Computed values

crystal	case	functional	remark	infrared intensity (per cell, summed over both in-plane directions) [km/mol]
otherwise H-covered Si(110)	band of the symmetric Ge-H stretch of GeH3 bonded to Si (one mode per cell) at the reacting site after the step GeH4(g) → GeH3* + H* (at two bonded surface atoms (bare Si and bare Si)), 1.3 nm² cell	PBEsol	not checked against measurements; the product may have lower forms; rough, from few k-points	1.6
α-cristobalite SiO2(101) with 4.9 single silanols per nm²	band of the antisymmetric C-H stretch of CH3 bonded to C (2 modes per cell) at the reacting site after the step O-H* + Si(nPr)Cl3 → O-Si(nPr)Cl2* + HCl, 1.6 nm² cell	PBEsol	not checked against measurements; the product may have lower forms; rough, from few k-points	26